Task: estimate the r²SCAN+rVV10 shifted to the HSE06 gap result for In2GeTe4 (I-4).
Answer: calculated onset above band gap 0.62 eV, onset of direct absorption at 10 per μm 1.68 eV, direct absorption at 589 nm 21 per μm and efficiency of an ideal solar cell 0.5 μm thick by direct absorption 15.9 %

Task: estimate the r²SCAN shifted to the HSE06 gap result for RbNa2AgF8 (P-1).
Answer: calculated onset above band gap 0.06 eV, onset of direct absorption at 10 per μm 3.85 eV, direct absorption at 589 nm 0.00 per μm and efficiency of an ideal solar cell 0.5 μm thick by direct absorption 4.3 %

Q: What does r²SCAN+rVV10 shifted to the HSE06 gap give for C16H14N4O6 (C2/c)?
A: The calculated onset above band gap is 0.07 eV, the onset of direct absorption at 10 per μm is 2.51 eV, the direct absorption at 589 nm is 0.00 per μm and the efficiency of an ideal solar cell 0.5 μm thick by direct absorption is 11.6 %.

Q: What does r²SCAN+rVV10 shifted to the HSE06 gap give for Ag2MnSiSe4 (Pmn2_1)?
A: The calculated onset above band gap is 0.17 eV, the onset of direct absorption at 10 per μm is 3.15 eV, the direct absorption at 589 nm is 0.72 per μm and the efficiency of an ideal solar cell 0.5 μm thick by direct absorption is 18.3 %.

Q: What does r²SCAN shifted to the HSE06 gap give for CuInS2 (Pna21)?
A: The calculated onset above band gap is 0.02 eV, the onset of direct absorption at 10 per μm is 2.63 eV, the direct absorption at 589 nm is 7.5 per μm and the efficiency of an ideal solar cell 0.5 μm thick by direct absorption is 32.2 %.

Task: estimate the r²SCAN+rVV10 shifted to the HSE06 gap result for RbKSnCl4 (I4mm).
Answer: calculated onset above band gap 0.00 eV, onset of direct absorption at 10 per μm 2.12 eV, direct absorption at 589 nm 9.3 per μm and efficiency of an ideal solar cell 0.5 μm thick by direct absorption 22.3 %

Q: What does r²SCAN shifted to the HSE06 gap give for K2Gd4Cu4S9 (C2/m)?
A: The calculated onset above band gap is 0.95 eV, the onset of direct absorption at 10 per μm is 3.08 eV, the direct absorption at 589 nm is 0.42 per μm and the efficiency of an ideal solar cell 0.5 μm thick by direct absorption is 10.2 %.

Q: What does r²SCAN+rVV10 shifted to the HSE06 gap give for Sn3O4 (P2_1/c)?
A: The calculated onset above band gap is 0.33 eV, the onset of direct absorption at 10 per μm is 3.33 eV, the direct absorption at 589 nm is 0.00 per μm and the efficiency of an ideal solar cell 0.5 μm thick by direct absorption is 6.0 %.

Q: What does r²SCAN+rVV10 shifted to the HSE06 gap give for Tl2MnSnSe4 (I-42m)?
A: The calculated onset above band gap is 0.81 eV, the onset of direct absorption at 10 per μm is 2.22 eV, the direct absorption at 589 nm is 5.8 per μm and the efficiency of an ideal solar cell 0.5 μm thick by direct absorption is 13.7 %.

Q: What does r²SCAN shifted to the HSE06 gap give for Zn3Al2Cr12Se24 (I-4m2)?
A: The calculated onset above band gap is 0.31 eV, the onset of direct absorption at 10 per μm is 2.06 eV, the direct absorption at 589 nm is 11 per μm and the efficiency of an ideal solar cell 0.5 μm thick by direct absorption is 24.8 %.

Q: What does r²SCAN+rVV10 shifted to the HSE06 gap give for PdPBr3 (C2/m)?
A: The calculated onset above band gap is 0.41 eV, the onset of direct absorption at 10 per μm is 3.06 eV, the direct absorption at 589 nm is 0.00 per μm and the efficiency of an ideal solar cell 0.5 μm thick by direct absorption is 6.1 %.

Q: What does r²SCAN+U shifted to the HSE06 gap give for Ag(VO)2(PO4)2 (P2_1/c)?
A: The calculated onset above band gap is 0.04 eV, the onset of direct absorption at 10 per μm is 3.17 eV, the direct absorption at 589 nm is 1.2 per μm and the efficiency of an ideal solar cell 0.5 μm thick by direct absorption is 10.6 %.

Task: estimate the r²SCAN shifted to the HSE06 gap result for Sr2ZnRhO6 (I4/m).
Answer: calculated onset above band gap 0.18 eV, onset of direct absorption at 10 per μm 1.54 eV, direct absorption at 589 nm 45 per μm and efficiency of an ideal solar cell 0.5 μm thick by direct absorption 28.7 %

Task: estimate the r²SCAN+U shifted to the HSE06 gap result for Ca3Mn2WO9 (P2_1/c).
Answer: calculated onset above band gap 0.55 eV, onset of direct absorption at 10 per μm 1.84 eV, direct absorption at 589 nm 13 per μm and efficiency of an ideal solar cell 0.5 μm thick by direct absorption 17.3 %

Q: What does r²SCAN shifted to the HSE06 gap give for K2MnH5 (P4/mmm)?
A: The calculated onset above band gap is 0.65 eV, the onset of direct absorption at 10 per μm is 3.52 eV, the direct absorption at 589 nm is 0.022 per μm and the efficiency of an ideal solar cell 0.5 μm thick by direct absorption is 8.6 %.

Q: What does r²SCAN+rVV10 shifted to the HSE06 gap give for Rb2CuCl7 (I4/mmm)?
A: The calculated onset above band gap is 0.00 eV, the onset of direct absorption at 10 per μm is 1.79 eV and the efficiency of an ideal solar cell 0.5 μm thick by direct absorption is 28.3 %.